First-principles data

Compound	Space group	Method	Remark	E_form [eV atom⁻¹]
ordered Hf0.25Zr0.5Ti0.25N	#66	MS2	doubtful: it includes the strain energy of another functional's geometry	-1.81
ordered In0.6Al0.4As0.8P0.2	#160	MACE-MPA-0 (machine-learned potential)	-	-0.32